Computed values

DFT-LDA predicts that a neutral vacant Si site (site 1 of 3) in ordered TiSi0.75Ge0.25 (P2/m) (32-atom host supercell, chemical potentials taken from the elemental phases) (remark: doubtful: it includes the strain energy of another functional's geometry) has a ΔE_f of 2.4 eV.
DFT-LDA gives a Te-on-Se substitution in a sheet of ordered In0.5Ga0.5S0.5Se0.5 (substitution level 1/9) an EA of 4.6 eV.
rev-vdW-DF2 gives a neutral vacant W site in ordered W0.5Mo0.5Se2 (P-6m2) (periodic cell with 24 atoms) a mean outward displacement of first-shell atoms from the defect site of -0.023 Å and a maximum atomic displacement in the host lattice of 0.066 Å.
GGA-PBEsol predicts that the (010) W3GeSi5 surface (Fmm2) (slab thickness = 13.7 Å) has a density of states N(E) averaged over approximately E_F ± 0.2 eV of 0.466 states/eV per atom.
rSCAN gives ordered Sn0.5Si0.25Ge0.25O2 (Immm) a hole effective mass (harmonic mean over directions) of 1.348 m₀.
GGA-PBE predicts that the (101) CaCo2Ge2 surface (I4/mmm) (slab thickness = 11.1 Å) has an electron work function of 4.4 eV.
GGA-PBE predicts that the (11-20) SnGe2 surface (P-3m1) (H-terminated 4.3 Å slab) has a valence band maximum below the vacuum level of 5.0 eV.
MACE-MPA-0 (machine-learned potential) predicts that a Sn-on-Bi substitution in rhombohedral BiAlO3 (R3c) (substitution level 1/8) has a substitutional energy of 0.5 eV.
revTPSS predicts that YSc5N6 (P-3m1) has a density of states N(E) averaged over approximately E_F ± 0.4 eV of 0.036 states/eV per atom.
HSE03 predicts that the (010) surface of Sc4AlN5 (Immm) (8.9 Å film) has a valence band maximum below the vacuum level of 4.1 eV.
DFT-LDA predicts that the (10-10) hexagonal NiSe surface (slab thickness = 9.4 Å) has a γ_surf of 0.8 J/m^2.
DFT-LDA predicts that the (100) surface of Cd2Zn3Se4Te (Imm2) (6.3 Å film) has a valence band maximum below the vacuum level of 5.6 eV.
PET-OMat-S (machine-learned potential) predicts that the (110) TiTaSi4 surface (F222) (slab thickness = 6.3 Å) has a γ_surf of 2.3 J/m^2.
GGA-PBE gives a neutral C interstitial defect in Li2RhPtGa4 (R-3m) (32-atom host supercell, chemical potentials taken from the elemental phases) (remark: doubtful) a ΔE_f of 3.1 eV.
GGA-PBEsol predicts that a Zn-on-Y substitution in Ga3YN4 (P-43m) (substitution level 1/4) has a lattice constant a of 4.643 Å, an average distance from the impurity site to the 4 nearest atoms of 2.004 Å and a relative change in volume per atom of -2.789 %.
GGA-PBE gives the (110) surface of ZrSiO4 (F-43m) (5.8 Å film) (remark: doubtful: it includes the strain energy of another functional's geometry) a γ_surf of 1.4 J/m^2.
r2SCAN meta-GGA predicts that a neutral native Ti interstitial in TiSn3S8 (R-3m) (24-atom host supercell, chemical potentials taken from the elemental phases) has a ΔE_f of -2.2 eV.
GGA-PBEsol gives the (110) surface of ZrWTe8 (P422) (18.3 Å film) a nearest-neighbor distance averaged over all atoms of 2.812 Å, a film thickness (nucleus to nucleus) of 17.77 Å and a minimum interatomic distance of 2.723 Å.
GGA-PBEsol gives ordered SrZr0.5Ti0.5O3 (Fm-3m) a direction-averaged optical dielectric constant of 5.347, a directionally averaged long-wavelength refractive index of 2.312 and a birefringence n_∥ − n_⊥ relative to the optic axis of 0.000.
PBE0@PBE predicts that ordered CsYHgSe2.5S0.5 (Amm2) has a calculated E_g of 3.1 eV.
GGA-PBE predicts that a neutral Ni-on-Si antisite in CoNi3Si8 (Fmmm) (24-atom cell) has a mean outward displacement of first-shell atoms from the defect site of 0.144 Å and a maximum atomic displacement in the host lattice of 0.209 Å.
GGA-PBEsol predicts that a neutral F interstitial defect in beta-Ge3N4 (periodic cell with 28 atoms) has a maximum atomic displacement in the host lattice of 0.348 Å.
GGA-PBE predicts that a neutral H interstitial in Ba2ScTaO6 (Pmm2) (30-atom cell) (remark: doubtful) has a total spin magnetic moment of the cell of 0.166 Bohr magnetons and a highest spin magnetic moment among all atomic sites of 0.042 Bohr magnetons.
GGA-PBEsol predicts that the (010) Y2Re2AlSb surface (Amm2) (slab thickness = 8.4 Å) has a nearest-neighbor distance averaged over all atoms of 2.673 Å, a film thickness (nucleus to nucleus) of 6.720 Å and a minimum interatomic distance of 2.371 Å.
GGA-PBEsol gives ordered Sn0.5Ge1.5SiN4 (Pm) a calculated width of the largest electronic gap close to E_F of 2.143 eV and a calculated gap between the highest occupied and lowest unoccupied levels of 2.143 eV.
PET-OMAD-S (machine-learned potential) predicts that ZrTa3C4 (Pm-3m) has a heat of formation of -0.8 eV per atom.
GFN1-xTB (tight binding) gives a neutral W-on-Se antisite (site 2 of 3) in NbWSSe3 (P3m1) (24-atom cell) (remark: doubtful: it relaxed to a cell whose proportions differ from the given one's by over 8%) a density of states N(E) averaged over approximately E_F ± 0.4 eV of 0.500 states/eV per atom.
HSE06 hybrid DFT predicts that the (110) Cu4OS surface (P-43m) (slab thickness = 9.6 Å) (remark: doubtful: the step to a band edge, which was taken from another method's bands, may not hold here) has a calculated smallest direct gap of 0.900 eV.
GFN1-xTB (tight binding) predicts that GeSi3 (P3m1) has a C44 of 31.93 GPa, a Poisson's ratio (Hill) of 0.281, an aggregate compressional wave velocity V_P of 6.876 km/s, a polycrystalline transverse sound velocity of 3.796 km/s and a Debye temperature from elastic constants of 445.7 K.
DFT-LDA gives a neutral O vacancy (site 3 of 3) in BaSr4O5 (Immm) (30-atom cell) (remark: doubtful) a total spin magnetic moment of the cell of 0.180 Bohr magnetons and a highest spin magnetic moment among all atomic sites of 0.003 Bohr magnetons.
PBE+D3(BJ) predicts that ordered Hf0.5Ti0.5S2 (P2/m) has a mixing enthalpy with respect to P-3m1 HfS2 and P-3m1 TiS2 of 20.40 meV atom⁻¹.
GGA-PBE predicts that the (001) surface of NaTmO2 (I41/amd) (7.7 Å film) has a highest spin magnetic moment among all atomic sites of 1.781 Bohr magnetons.